Sc6Ni2Te (No. 71) was studied in DFT-r2SCAN, where its V/N equals 21 Å³ per atom.